With PBEsol on r2SCAN geometries, we obtain for substitutional Si on the Ti site in amorphous Ti₃₅Al₁₅N₅₀ (averaged over sites) (remark: not checked against measurements; a learned potential made the glass; some hops don't start from their lowest state; only 2 sites gave a value; sites were chosen for an easy hop of the host's atom) a dopant–vacancy pair binding energy, adjacent Ti vacancy, positive if attractive of 0.10 eV and a vacancy-hop activation energy relative to Ti self-diffusion (migration barrier difference minus binding energy) of 0.02 eV.
Calculations on substitutional Ge on the Ti site in amorphous TiSi (averaged over sites) with RPBE on r2SCAN geometries (remark: not checked against measurements; a learned potential made the glass; some hops differ from the host atom's; sites were chosen for an easy hop of the host's atom) yield a dopant–vacancy pair binding energy, adjacent Ti vacancy, positive if attractive of -0.40 eV.
With PBEsol on r2SCAN geometries, we obtain for substitutional Ge on the Ti site in amorphous Ti₄₂C₁₇N₄₁ (averaged over sites) (remark: not checked against measurements; a learned potential made the glass; some hops differ from the host atom's; sites were chosen for an easy hop of the host's atom) a dopant–vacancy pair binding energy, adjacent Ti vacancy, positive if attractive of 0.54 eV.
With r2SCAN, we obtain for substitutional Mg on the Ti site in amorphous TiB₂ (averaged over sites) (remark: not checked against measurements; a learned potential made the glass; sites were chosen for an easy hop of the host's atom) a dopant–vacancy pair binding energy, adjacent Ti vacancy, positive if attractive of 0.14 eV.
Calculations on substitutional Ir on the Ti site in amorphous TiN (averaged over sites) with RPBE on r2SCAN geometries (remark: not checked against measurements; a learned potential made the glass; only 1 site gave a value; sites were chosen for an easy hop of the host's atom) yield a dopant–vacancy pair binding energy, adjacent Ti vacancy, positive if attractive of -0.01 eV and a vacancy-hop activation energy relative to Ti self-diffusion (migration barrier difference minus binding energy) of 0.06 eV.
Calculations on substitutional Al on the Ti site in amorphous TiSi (averaged over sites) with r2SCAN (remark: not checked against measurements; a learned potential made the glass; sites were chosen for an easy hop of the host's atom) yield a dopant–vacancy pair binding energy, adjacent Ti vacancy, positive if attractive of -0.29 eV.